Relaxed structures from a DFT study of Mg substituting for Co at the coincidence interface of Si-terminated CoSi2(111) with Ta-terminated WC-type TaN(0001)

They can include metastable forms and reference structures, such as a clean host or a free molecule. Learned potentials proposed many of the starting structures, and made any amorphous part.

A periodic cell (Co34MgN36Si70Ta48), relaxed in r2SCAN with the first 45 atoms held:
189
Lattice="9.3964 3.255 0 -7.5171 6.51 0 -0.1639 0.9145 26.5371" pbc="T T T"
Si 1.687 0.742 0.128
Si -0.131 4.011 0.103
Si 3.576 4.045 0.129
Si 7.318 3.988 0.099
Si -3.946 4.058 0.101
Si -2.024 7.272 0.135
Si 1.707 7.274 0.096
N 1.868 2.199 21.622
N -0.972 2.737 21.575
N 6.531 3.838 21.599
N 3.727 4.382 21.619
N 0.939 4.903 21.608
N -1.88 5.462 21.583
N -4.708 6.033 21.604
N 5.61 6.568 21.572
N -2.832 8.194 21.626
N 2.803 7.103 21.67
N -0.011 7.632 21.677
N 1.852 9.805 21.669
Ta 0.573 3.221 23.025
Ta 5.259 4.99 23.018
Ta -3.072 6.56 23.031
Ta -2.212 3.837 23.082
Ta 8.086 4.396 23.073
Ta 2.438 5.461 23.113
Ta -0.325 5.97 23.085
Ta -5.94 7.055 23.11
Ta 4.397 7.661 23.074
Ta -1.253 8.77 23.114
Ta 3.425 2.756 23.169
Ta 1.547 8.18 23.328
Si 5.187 3.729 25.204
Si 1.699 3.808 25.207
Si 3.328 7.011 25.234
Si -0.369 7.232 25.238
Si -4.138 7.261 25.209
Si 1.672 10.322 25.232
Si -2.219 3.852 25.54
Co -0.35 2.758 25.626
Co -2.204 6.015 25.647
Co 5.301 6.028 25.629
Co -5.937 5.936 25.697
Co 1.456 6.027 25.702
Co -0.284 9.345 25.703
Co 3.421 2.764 26.134
Si -0.136 1.782 1.561
Si -1.996 5.048 1.563
Si 1.74 5.048 1.574
Si 5.506 5.052 1.561
Si -0.122 8.304 1.575
Si 3.623 8.297 1.573
Si 3.642 1.762 1.784
Co -0.12 3.943 2.327
Co -3.877 3.954 2.319
Co 7.394 3.954 2.327
Co 1.753 7.203 2.335
Co 3.641 3.979 2.359
Co -5.798 7.183 2.367
Co -1.958 7.182 2.378
Si -1.995 2.86 3.095
Si 1.76 2.855 3.122
Si 5.54 2.857 3.126
Si -3.87 6.094 3.126
Si -0.089 6.086 3.142
Si 3.648 6.137 3.1
Si 1.741 9.346 3.139
Si -3.825 3.867 4.62
Si -0.059 3.867 4.629
Si 7.459 3.862 4.632
Si 1.807 7.118 4.641
Si 3.704 3.847 4.656
Si -5.711 7.098 4.657
Si -1.932 7.099 4.668
Co -1.938 2.782 5.366
Co 1.825 2.757 5.399
Co 5.608 2.755 5.406
Co -3.818 6.016 5.401
Co -0.047 6.015 5.434
Co 3.7 6.022 5.371
Co 1.812 9.267 5.434
Si -0.062 1.686 6.112
Si 3.72 1.673 6.129
Si 1.842 4.922 6.147
Si 5.595 4.931 6.113
Si -1.925 4.923 6.17
Si -0.042 8.163 6.214
Si 3.713 8.17 6.168
Si -1.889 2.708 7.644
Si 3.764 5.937 7.64
Si 1.881 2.675 7.669
Si 5.676 2.689 7.682
Si -3.756 5.923 7.673
Si 0 5.928 7.71
Si 1.875 9.123 7.708
Co -0.045 1.544 8.394
Co 1.917 4.851 8.441
Co 5.638 4.88 8.391
Co -3.697 8.097 8.408
Co -1.893 4.844 8.492
Co 3.795 8.051 8.489
Co 0.01 8.065 8.571
Si 0.021 3.737 9.091
Si -5.632 7.013 9.053
Si 3.796 3.745 9.178
Si 7.481 3.751 9.227
Si -3.715 3.754 9.275
Si -1.871 6.955 9.299
Si 1.953 6.962 9.264
Si 0.018 1.433 10.633
Si 5.613 4.877 10.602
Si -3.774 8.021 10.574
Si 2.008 4.753 10.698
Si 0.122 7.661 10.734
Si -1.775 4.729 10.777
Si 3.855 7.968 10.752
Co 0.159 3.559 11.289
Co -5.571 6.929 11.285
Co 3.873 3.705 11.547
Co -3.588 3.596 11.783
Co 2.021 6.962 11.783
Co -1.64 6.795 11.856
Mg 7.072 3.318 12.016
Si 1.932 2.495 12.203
Si 0.3 5.509 12.248
Si -3.78 5.815 12.162
Si 3.873 5.851 12.184
Si 2.146 9.228 12.232
Si -1.559 2.59 12.28
Si -2.685 8.568 12.561
Ta 4.339 7.677 14.246
Ta 0.494 3.382 14.269
Ta 5.273 4.935 14.273
Ta 2.396 5.522 14.327
Ta -5.963 7.144 14.285
Ta 3.353 2.85 14.425
Ta -2.3 3.93 14.359
Ta 8.103 4.409 14.414
Ta -3.157 6.653 14.449
Ta 1.479 8.203 14.421
Ta -0.432 6.116 14.503
Ta -1.257 8.756 14.518
N 1.81 2.258 15.807
N -1.01 2.809 15.81
N 3.716 4.455 15.825
N 0.873 4.965 15.837
N -4.754 6.04 15.806
N 5.57 6.587 15.776
N 2.764 7.117 15.815
N 1.856 9.834 15.832
N 6.533 3.894 15.878
N -1.947 5.51 15.907
N -0.035 7.681 15.949
N -2.878 8.246 15.905
Ta 4.335 7.667 17.247
Ta 3.393 2.795 17.292
Ta 0.578 3.328 17.256
Ta -2.243 3.869 17.271
Ta 8.104 4.416 17.283
Ta 5.277 4.964 17.259
Ta 2.462 5.499 17.271
Ta -0.358 6.037 17.325
Ta -3.186 6.587 17.304
Ta -5.996 7.126 17.26
Ta 1.534 8.212 17.313
Ta -1.296 8.762 17.336
N 1.84 2.23 18.724
N -0.978 2.775 18.718
N 6.541 3.87 18.735
N 3.717 4.41 18.728
N 0.909 4.942 18.73
N -1.916 5.484 18.74
N -4.744 6.03 18.721
N 5.593 6.579 18.711
N 2.785 7.119 18.738
N 1.847 9.827 18.744
N -0.024 7.661 18.77
N -2.861 8.209 18.751
Ta 3.414 2.768 20.195
Ta 0.601 3.304 20.162
Ta -2.223 3.85 20.161
Ta 8.111 4.386 20.18
Ta 5.289 4.939 20.161
Ta 2.479 5.482 20.19
Ta -0.33 6.019 20.197
Ta -3.161 6.567 20.175
Ta -5.982 7.105 20.188
Ta 4.352 7.657 20.174
Ta 1.541 8.191 20.242
Ta -1.279 8.733 20.207

A periodic cell (Co34MgN36Si70Ta48), relaxed in r2SCAN with the first 45 atoms held:
189
Lattice="9.3964 3.255 0 -7.5171 6.51 0 -0.1639 0.9145 26.5371" pbc="T T T"
Si 1.687 0.742 0.128
Si -0.131 4.011 0.103
Si 3.576 4.045 0.129
Si 7.318 3.988 0.099
Si -3.946 4.058 0.101
Si -2.024 7.272 0.135
Si 1.707 7.274 0.096
N 1.868 2.199 21.622
N -0.972 2.737 21.575
N 6.531 3.838 21.599
N 3.727 4.382 21.619
N 0.939 4.903 21.608
N -1.88 5.462 21.583
N -4.708 6.033 21.604
N 5.61 6.568 21.572
N -2.832 8.194 21.626
N 2.803 7.103 21.67
N -0.011 7.632 21.677
N 1.852 9.805 21.669
Ta 0.573 3.221 23.025
Ta 5.259 4.99 23.018
Ta -3.072 6.56 23.031
Ta -2.212 3.837 23.082
Ta 8.086 4.396 23.073
Ta 2.438 5.461 23.113
Ta -0.325 5.97 23.085
Ta -5.94 7.055 23.11
Ta 4.397 7.661 23.074
Ta -1.253 8.77 23.114
Ta 3.425 2.756 23.169
Ta 1.547 8.18 23.328
Si 5.187 3.729 25.204
Si 1.699 3.808 25.207
Si 3.328 7.011 25.234
Si -0.369 7.232 25.238
Si -4.138 7.261 25.209
Si 1.672 10.322 25.232
Si -2.219 3.852 25.54
Co -0.35 2.758 25.626
Co -2.204 6.015 25.647
Co 5.301 6.028 25.629
Co -5.937 5.936 25.697
Co 1.456 6.027 25.702
Co -0.284 9.345 25.703
Co 3.421 2.764 26.134
Si -0.235 1.897 1.562
Si -5.869 5.15 1.573
Si -2.101 5.163 1.57
Si 1.643 5.168 1.577
Si 5.4 5.175 1.563
Si -0.223 8.427 1.578
Si 3.504 1.932 1.782
Co -3.989 4.088 2.33
Co -0.243 4.078 2.331
Co 7.271 4.099 2.331
Co 1.639 7.345 2.334
Co 1.602 0.808 2.362
Co 3.517 4.134 2.372
Co -2.093 7.332 2.357
Si -2.13 3.017 3.127
Si 1.616 3.015 3.122
Si 5.396 3.026 3.118
Si -4.005 6.26 3.115
Si -0.229 6.251 3.113
Si 3.512 6.299 3.131
Si 1.6 9.515 3.13
Si -4.076 4.17 4.637
Si -0.334 4.17 4.64
Si 7.192 4.182 4.642
Si 1.548 7.432 4.639
Si 1.541 0.911 4.656
Si 3.421 4.189 4.664
Si -2.207 7.436 4.651
Co -2.212 3.1 5.425
Co 1.532 3.083 5.396
Co 5.304 3.112 5.393
Co -4.087 6.351 5.385
Co -0.341 6.352 5.388
Co 3.424 6.373 5.412
Co 1.533 9.607 5.413
Si 3.416 2.023 6.13
Si 1.537 5.268 6.12
Si 3.426 8.547 6.139
Si -0.352 2.022 6.187
Si -2.227 5.278 6.17
Si 5.292 5.287 6.171
Si -0.353 8.531 6.156
Si -2.308 3.188 7.711
Si 1.441 3.154 7.674
Si 5.219 3.199 7.661
Si -4.134 6.44 7.658
Si -0.43 6.43 7.668
Si 3.356 6.448 7.682
Si 1.433 9.706 7.685
Co 3.365 2.116 8.407
Co 1.44 5.328 8.394
Co 3.362 8.678 8.434
Co -0.459 2.097 8.527
Co -2.287 5.369 8.49
Co 5.204 5.362 8.49
Co -0.465 8.608 8.467
Si 1.472 7.55 9.031
Si 1.479 1.078 9.195
Si 7.019 4.246 9.245
Si -4.178 4.289 9.219
Si 3.312 4.288 9.205
Si -0.451 4.293 9.292
Si -2.32 7.522 9.251
Si 1.423 5.536 10.538
Si 3.377 2.184 10.612
Si 3.331 8.67 10.646
Si -0.782 2.154 10.718
Si -0.582 8.665 10.72
Si -2.369 5.426 10.759
Si 5.082 5.411 10.751
Co 1.418 7.69 11.256
Co -4.249 4.375 11.546
Co 3.213 4.354 11.61
Co 6.934 4.181 11.746
Co -2.51 7.561 11.714
Co -0.658 4.269 11.764
Mg 1.321 2.045 12.036
Si -0.456 6.706 12.131
Si -2.564 3.051 12.2
Si 5.033 3.223 12.173
Si -4.516 6.509 12.244
Si 3.178 6.652 12.236
Si 1.463 9.693 12.194
Si 1.288 4.574 12.622
Ta 3.441 2.706 14.283
Ta 8.146 4.359 14.347
Ta 5.387 4.89 14.278
Ta 4.462 7.624 14.329
Ta 1.586 8.056 14.281
Ta -1.222 8.635 14.257
Ta -3.064 6.508 14.367
Ta -5.958 7.037 14.391
Ta 0.597 3.209 14.511
Ta -2.127 3.845 14.471
Ta 2.611 5.411 14.483
Ta -0.267 5.89 14.465
N 6.584 3.801 15.782
N 3.811 4.301 15.835
N -4.67 5.979 15.826
N 5.656 6.514 15.833
N 2.85 7.066 15.834
N 0.021 7.59 15.822
N -2.793 8.147 15.786
N 1.862 9.744 15.805
N 1.905 2.163 15.863
N -0.945 2.707 15.914
N 0.984 4.874 15.916
N -1.858 5.453 15.911
Ta -1.241 8.691 17.248
Ta 3.465 2.715 17.266
Ta 0.64 3.257 17.324
Ta -2.188 3.811 17.308
Ta 8.147 4.338 17.277
Ta 5.337 4.889 17.255
Ta 2.527 5.435 17.31
Ta -0.295 5.985 17.314
Ta -3.123 6.529 17.281
Ta -5.946 7.057 17.279
Ta 4.394 7.609 17.271
Ta 1.574 8.149 17.272
N 1.891 2.179 18.737
N -0.945 2.72 18.739
N 6.575 3.81 18.714
N 3.764 4.351 18.728
N 0.948 4.905 18.749
N -1.876 5.452 18.74
N -4.7 5.99 18.724
N 5.631 6.531 18.721
N 2.817 7.081 18.741
N 0.007 7.624 18.74
N -2.812 8.165 18.723
N 1.876 9.775 18.738
Ta 3.439 2.742 20.191
Ta 0.622 3.279 20.178
Ta -2.203 3.828 20.17
Ta 8.128 4.358 20.18
Ta 5.312 4.911 20.158
Ta 2.501 5.459 20.198
Ta -0.312 6.001 20.194
Ta -3.139 6.548 20.169
Ta -5.963 7.081 20.191
Ta 4.371 7.635 20.178
Ta 1.557 8.169 20.233
Ta -1.259 8.709 20.186

A slab (Co34MgN36Si70Ta48), relaxed in r2SCAN with the first 45 atoms held:
189
Lattice="9.3964 3.255 0 -7.5171 6.51 0 0 0 37.41" pbc="T T F"
N -0.974 2.744 13.722
N -3.788 3.32 13.722
N 6.529 3.841 13.749
N 0.934 4.908 13.749
N -1.882 5.469 13.722
N -4.71 6.039 13.749
N -0.03 0.044 13.817
N 4.682 1.687 13.768
N 1.865 2.205 13.768
N 3.722 4.386 13.768
N 2.799 7.108 13.817
N -0.016 7.635 13.817
Ta -1.312 1.146 15.223
Ta 0.571 3.227 15.17
Ta -2.215 3.844 15.227
Ta -5.002 4.412 15.223
Ta 5.255 4.995 15.17
Ta -0.329 5.974 15.223
Ta -3.073 6.565 15.17
Ta 1.574 0.55 15.258
Ta 6.261 2.263 15.258
Ta 3.423 2.759 15.314
Ta 2.434 5.465 15.258
Ta 1.544 8.184 15.473
Si -0.207 0.553 17.38
Si 5.188 3.728 17.352
Si 1.702 3.803 17.352
Si 3.328 7.006 17.38
Si -0.368 7.228 17.38
Si -4.138 7.257 17.352
Si -2.215 3.844 17.686
Co -0.345 2.753 17.779
Co 7.234 2.831 17.846
Co -5.937 5.933 17.846
Co -2.204 6.009 17.779
Co 1.456 6.023 17.846
Co 5.302 6.026 17.779
Co 3.423 2.759 18.279
Si 1.526 1.652 18.813
Si -0.294 4.922 18.784
Si 7.155 4.897 18.784
Si -4.108 4.968 18.784
Si 3.413 4.956 18.813
Si -2.187 8.18 18.813
Si 1.544 8.184 18.778
Mg -0.642 4.39 4.167
Ta 1.546 0.59 6.5
Ta -1.275 1.131 6.493
Ta 6.246 2.217 6.5
Ta 3.423 2.757 6.497
Ta 0.62 3.29 6.514
Ta -2.233 3.838 6.511
Ta -5.035 4.384 6.498
Ta 5.3 4.931 6.496
Ta 2.483 5.473 6.494
Ta -0.331 6.035 6.516
Ta -3.155 6.557 6.491
Ta 1.542 8.187 6.505
N -0.023 0.043 7.978
N 4.675 1.677 7.973
N 1.865 2.209 7.982
N -0.963 2.751 7.976
N -3.792 3.299 7.979
N 6.555 3.841 7.973
N 3.737 4.388 7.973
N 0.925 4.933 7.979
N -1.906 5.478 7.976
N -4.723 6.017 7.973
N 2.797 7.102 7.977
N -0.018 7.653 7.987
Ta 1.543 0.588 9.412
Ta -1.275 1.129 9.408
Ta 6.243 2.217 9.413
Ta 3.424 2.76 9.41
Ta 0.605 3.301 9.408
Ta -2.214 3.845 9.404
Ta -5.036 4.388 9.409
Ta 5.301 4.929 9.405
Ta 2.484 5.473 9.412
Ta -0.334 6.015 9.412
Ta -3.154 6.558 9.404
Ta 1.544 8.185 9.424
N -0.024 0.042 10.879
N 4.677 1.678 10.866
N 1.86 2.213 10.867
N -0.964 2.755 10.858
N -3.784 3.306 10.858
N 6.555 3.842 10.862
N 3.732 4.386 10.866
N 0.92 4.93 10.863
N -1.897 5.473 10.858
N -4.722 6.017 10.862
N 2.793 7.103 10.879
N -0.017 7.644 10.881
Ta 1.541 0.589 12.331
Ta -1.28 1.123 12.32
Ta 6.244 2.214 12.331
Ta 3.423 2.759 12.331
Ta 0.607 3.297 12.305
Ta -2.215 3.844 12.3
Ta -5.039 4.396 12.32
Ta 5.297 4.929 12.304
Ta 2.485 5.475 12.331
Ta -0.325 6.014 12.321
Ta -3.152 6.562 12.304
Ta 1.544 8.184 12.375
Si -0.339 2.749 20.259
Si 7.19 2.763 20.269
Si -5.971 6.006 20.269
Si -2.202 6.014 20.259
Si 1.538 6.019 20.268
Si 5.298 6.024 20.26
Si 3.424 2.76 20.471
Co -4.085 4.933 21.032
Co -0.336 4.921 21.028
Co 7.178 4.934 21.031
Co 1.545 8.185 21.038
Co 1.509 1.653 21.071
Co 3.423 4.972 21.07
Co -2.179 8.163 21.069
Si -0.361 0.578 21.847
Si -2.213 3.844 21.831
Si 1.537 3.847 21.842
Si 5.309 3.849 21.839
Si -4.092 7.091 21.847
Si -0.311 7.08 21.841
Si 3.428 7.129 21.847
Si -0.332 4.927 23.349
Si 1.548 1.673 23.381
Si -4.09 4.928 23.357
Si 3.427 4.935 23.377
Si 7.182 4.932 23.352
Si -2.205 8.182 23.377
Si 1.545 8.189 23.363
Co -0.339 0.595 24.14
Co -2.21 3.843 24.123
Co 1.547 3.847 24.13
Co 5.307 3.844 24.125
Co -4.086 7.094 24.139
Co -0.328 7.091 24.131
Co 3.422 7.106 24.142
Si -0.333 2.761 24.897
Si 3.427 2.757 24.892
Si 7.183 2.756 24.887
Si -5.973 6.018 24.891
Si -2.21 6.008 24.897
Si 1.549 6.013 24.902
Si 5.304 6.015 24.883
Si -0.332 0.603 26.445
Si -2.218 3.844 26.418
Si 1.553 3.833 26.419
Si 5.307 3.841 26.428
Si -4.073 7.09 26.443
Si -0.321 7.101 26.422
Si 3.415 7.091 26.446
Co -0.337 2.782 27.212
Co 3.428 2.756 27.193
Co 7.187 2.752 27.189
Co -5.969 6.014 27.187
Co -2.181 6.005 27.213
Co 1.534 5.992 27.216
Co 5.308 6.013 27.187
Si 1.546 1.664 27.964
Si -4.092 4.935 27.957
Si -0.327 4.925 27.982
Si 3.44 4.924 27.965
Si 7.183 4.916 27.958
Si -2.214 8.188 27.964
Si 1.559 8.18 27.962
Si 3.44 2.748 29.484
Si -0.341 2.802 29.498
Si 7.191 2.767 29.483
Si -5.966 6.011 29.49
Si -2.164 6.005 29.495
Si 1.521 5.976 29.498
Si 5.296 6.006 29.483
Co -4.036 4.97 30.25
Co 1.488 1.689 30.256
Co 3.405 4.942 30.26
Co 7.214 4.938 30.251
Co 1.566 8.116 30.254
Co -2.208 8.151 30.259
Si -0.338 0.513 30.89
Si -2.314 3.78 30.907
Si 1.658 3.775 30.916
Si 5.309 3.841 30.898
Si -4.146 7.141 30.892
Si 3.5 7.127 30.891
Si -0.325 7.22 30.916

A slab (Co34MgN36Si70Ta48), relaxed in r2SCAN with the first 45 atoms held:
189
Lattice="9.3964 3.255 0 -7.5171 6.51 0 0 0 37.41" pbc="T T F"
N -0.974 2.744 13.722
N -3.788 3.32 13.722
N 6.529 3.841 13.749
N 0.934 4.908 13.749
N -1.882 5.469 13.722
N -4.71 6.039 13.749
N -0.03 0.044 13.817
N 4.682 1.687 13.768
N 1.865 2.205 13.768
N 3.722 4.386 13.768
N 2.799 7.108 13.817
N -0.016 7.635 13.817
Ta -1.312 1.146 15.223
Ta 0.571 3.227 15.17
Ta -2.215 3.844 15.227
Ta -5.002 4.412 15.223
Ta 5.255 4.995 15.17
Ta -0.329 5.974 15.223
Ta -3.073 6.565 15.17
Ta 1.574 0.55 15.258
Ta 6.261 2.263 15.258
Ta 3.423 2.759 15.314
Ta 2.434 5.465 15.258
Ta 1.544 8.184 15.473
Si -0.207 0.553 17.38
Si 5.188 3.728 17.352
Si 1.702 3.803 17.352
Si 3.328 7.006 17.38
Si -0.368 7.228 17.38
Si -4.138 7.257 17.352
Si -2.215 3.844 17.686
Co -0.345 2.753 17.779
Co 7.234 2.831 17.846
Co -5.937 5.933 17.846
Co -2.204 6.009 17.779
Co 1.456 6.023 17.846
Co 5.302 6.026 17.779
Co 3.423 2.759 18.279
Si 1.526 1.652 18.813
Si -0.294 4.922 18.784
Si 7.155 4.897 18.784
Si -4.108 4.968 18.784
Si 3.413 4.956 18.813
Si -2.187 8.18 18.813
Si 1.544 8.184 18.778
Ta 1.543 0.589 6.506
Ta -1.275 1.131 6.505
Ta 6.243 2.217 6.506
Ta 3.423 2.76 6.504
Ta 0.605 3.302 6.502
Ta -2.215 3.845 6.5
Ta -5.035 4.388 6.505
Ta 5.302 4.929 6.503
Ta 2.483 5.473 6.506
Ta -0.335 6.016 6.505
Ta -3.155 6.558 6.502
Ta 1.544 8.185 6.511
N -0.022 0.045 7.985
N 4.677 1.676 7.98
N 1.858 2.216 7.98
N -0.962 2.758 7.977
N -3.782 3.303 7.977
N 6.555 3.844 7.98
N 3.735 4.387 7.98
N 0.918 4.93 7.98
N -1.901 5.473 7.977
N -4.721 6.015 7.98
N 2.795 7.101 7.985
N -0.02 7.643 7.985
Ta 1.543 0.589 9.412
Ta -1.275 1.13 9.409
Ta 6.243 2.216 9.412
Ta 3.423 2.759 9.409
Ta 0.605 3.301 9.405
Ta -2.215 3.844 9.401
Ta -5.036 4.388 9.409
Ta 5.301 4.929 9.405
Ta 2.483 5.473 9.412
Ta -0.334 6.016 9.409
Ta -3.154 6.558 9.405
Ta 1.544 8.184 9.424
N -0.024 0.041 10.88
N 4.677 1.679 10.866
N 1.86 2.213 10.866
N -0.964 2.755 10.858
N -3.784 3.306 10.857
N 6.554 3.842 10.863
N 3.732 4.386 10.866
N 0.92 4.93 10.862
N -1.896 5.473 10.857
N -4.722 6.017 10.863
N 2.793 7.104 10.88
N -0.017 7.643 10.88
Ta 1.541 0.589 12.331
Ta -1.28 1.123 12.32
Ta 6.244 2.214 12.331
Ta 3.423 2.759 12.331
Ta 0.607 3.297 12.304
Ta -2.215 3.844 12.299
Ta -5.039 4.396 12.32
Ta 5.297 4.929 12.304
Ta 2.485 5.475 12.331
Ta -0.325 6.014 12.321
Ta -3.152 6.562 12.304
Ta 1.544 8.184 12.376
Si -0.341 2.747 20.26
Si 7.188 2.76 20.27
Si -5.973 6.005 20.269
Si -2.205 6.013 20.26
Si 1.538 6.017 20.271
Si 5.297 6.022 20.26
Si 3.422 2.758 20.472
Co -4.088 4.931 21.031
Co -0.337 4.919 21.027
Co 7.176 4.931 21.031
Co 1.544 8.184 21.037
Co 1.507 1.651 21.07
Co 3.422 4.97 21.07
Co -2.182 8.161 21.069
Si -0.364 0.576 21.847
Si -2.216 3.842 21.827
Si 1.535 3.845 21.839
Si 5.307 3.847 21.843
Si -4.095 7.088 21.847
Si -0.312 7.078 21.837
Si 3.425 7.127 21.847
Si -0.335 4.923 23.35
Si 1.543 1.669 23.38
Si -4.094 4.925 23.356
Si 3.424 4.929 23.378
Si 7.176 4.928 23.353
Si -2.209 8.18 23.378
Si 1.542 8.184 23.362
Co -0.345 0.591 24.14
Co -2.215 3.839 24.118
Co 1.543 3.842 24.126
Co 5.303 3.839 24.132
Co -4.089 7.092 24.139
Co -0.331 7.088 24.126
Co 3.42 7.1 24.141
Si 7.179 2.749 24.895
Si -0.338 2.756 24.899
Si 3.421 2.754 24.899
Si -5.977 6.014 24.886
Si -2.214 6.006 24.899
Si 1.545 6.008 24.904
Si 5.302 6.011 24.89
Si -0.341 0.597 26.446
Si -2.22 3.842 26.411
Si 1.543 3.831 26.413
Si 5.302 3.836 26.432
Si -4.077 7.088 26.443
Si -0.325 7.091 26.414
Si 3.413 7.083 26.446
Co 7.179 2.738 27.202
Co -0.344 2.778 27.213
Co 3.416 2.758 27.205
Co -5.974 6.009 27.178
Co -2.185 6 27.212
Co 1.529 5.985 27.216
Co 5.312 6.009 27.2
Si 1.536 1.658 27.958
Si -4.096 4.934 27.952
Si -0.332 4.92 27.999
Si 3.432 4.925 27.966
Si 7.184 4.909 27.959
Si -2.224 8.178 27.964
Si 1.557 8.171 27.957
Si 3.429 2.746 29.493
Si -0.349 2.791 29.498
Si 7.186 2.755 29.492
Si -5.97 6.006 29.48
Si -2.17 6.002 29.494
Si 1.519 5.971 29.499
Si 5.297 6.003 29.492
Co 1.484 1.683 30.246
Co -4.043 4.963 30.24
Co 1.562 8.113 30.245
Co 3.408 4.938 30.258
Co 7.206 4.924 30.251
Co -2.219 8.15 30.256
Si -0.338 0.506 30.865
Si 5.304 3.835 30.884
Si -4.155 7.131 30.864
Si 3.494 7.127 30.864
Si -2.349 3.757 30.971
Si 1.686 3.751 30.982
Si -0.33 7.252 30.98
Mg -0.331 4.919 32.161
